* transition state of the gas-phase protolysis Cu(dmap)2 + HN(CH3)2 → Cu(N(CH3)2)(dmap) + Hdmap, doublet path; Hdmap: 1-dimethylamino-2-propanol, dmap: 1-dimethylamino-2-propoxide: ωB97X-D3(BJ) Cu-O distance (breaking bond) 2.11 Å, Cu-O Mayer bond order (breaking bond) 0.50, H-N distance (breaking bond) 1.34 Å, H-N Mayer bond order (breaking bond) 0.36, Cu-N distance (forming bond) 2.00 Å, Cu-N Mayer bond order (forming bond) 0.63